Computed values

Q: What does DFT-LDA give for ordered W0.25Mo0.75Te2 (No. 6) (+2% biaxial strain in the (001) plane)?
A: The theoretical band gap Eg is 0.00 eV.

Task: estimate the DFT (PBE) result for Ba2GaTaO6 (P4/mmm).
Answer: theoretical band gap Eg 1.16 eV